DFT results

Ni$_{6}$Pt$_{2}$PdMn$_{3}$ (space group C2/m, #12) by WC (remark: doubtful: it includes the strain energy of another functional's geometry) → mixing enthalpy with respect to P4/mmm MnPtNi$_{2}$ and P4/mmm MnPdNi$_{2}$ -2.116 meV/atom